First-principles data

Within r²SCAN+rVV10, CsTaS₃ [P6₃/mmc] is found to have a B_0 of 26 GPa.
SrGe2As2 [P42mc] (temperature: 300, bands: hse06, carriers: holes, doping: 19) was studied in strained cells' stresses (r²SCAN), where its longitudinal (P-wave) modulus fed into AMSET equals 89 GPa.
Within Boltzmann equation in PET-MAD, on a structure that the potential relaxed and DFT didn't, ZnBe₄Se₅ [I-4m2] (temperature: 300, grain: 20) is found to have a coherence fraction κ_C/κ_L at room temperature (MLIP, BTE) of 0.32 %, a 4-phonon scattering normalised by total scattering for heat-transporting modes at room temperature (phonon Boltzmann equation, MLFF) of 6.1 %, a phonon mean free path at 50% cumulative lattice thermal conductivity at room temperature (BTE, machine-learning potential) of 98.9 nm, an a-axis lattice thermal conductivity at room temperature (BTE, machine-learned potential) of 36.19 W/mK, a bb component of the lattice thermal conductivity tensor at room temperature (BTE with MLIP force constants) of 36.19 W/mK and a κ_ph ∥ c (300 K, BTE, ML potential) of 17.65 W/mK.
Within LDA, Lu₄NiN₃ [P4mm] is found to have a modulus of elasticity in shear of 106 GPa and a Young's modulus E of 262 GPa.
BiTiSbO6 [P312] was studied in Meep, on r²SCAN+rVV10 with the gap of HSE06, where its polarization extinction ratio (PER) of the wire grid at 193 nm equals 38.3 dB and its transmission of the wire grid at 193 nm equals 25 %.
PbNd₃Sn₃TaO₁₄ [C2/c] was studied in r²SCAN, where its atomic volume equals 13.7 A^3/atom.
Be2SeS [I-42d] was studied in r²SCAN, where its ρ_calc equals 3.39 g/cm^3, its energy above the lowest-energy combination of other phases equals 10 meV atom⁻¹ and its crystal binding energy relative to isolated atoms equals 4.34 eV/atom.
The (100) surface of MnCoZn₂ [I4/mmm] was studied in r²SCAN, where its WF equals 4.20 eV.
Within r²SCAN+D4, CuGa₂F₇ [C2/c] is found to have a B_0 of 33 GPa.
The (001) surface of K₂Ge₂Se₃ [C2/m] was studied in r²SCAN+rVV10 (remark: may be polar), where its specific surface energy equals 0.46 J m⁻².
Within G₀W₀@r²SCAN, Pd₃Se₄ [Fd-3m] (start: r²SCAN) is found to have a G0W0 quasiparticle lifetime of holes 2 eV below the Fermi level of 5.0 fs, a hole λ_inel (2 eV, G₀W₀) of 1.1 nm and a G0W0 electron inelastic mean free path at 5 eV of 2.3 nm.
Within r²SCAN, Be3CoS4 [P-43m] (temperature: 300) (remark: without scattering by spins) is found to have a maximum directional lattice thermal conductivity at room temperature from the Boltzmann transport equation with r2SCAN of 54.06 W/mK, a r2SCAN-BTE orientationally averaged lattice thermal conductivity at room temperature in the isotopically pure limit of 55.25 W/mK, a lattice thermal conductivity along the a axis at room temperature from the Boltzmann transport equation with r2SCAN of 54.06 W/mK, a phonon thermal conductivity along b at room temperature from r²SCAN Boltzmann transport calculations of 54.06 W/mK and a lattice contribution to the c-axis thermal conductivity at room temperature from Boltzmann transport theory at the r2SCAN level of 54.06 W/mK.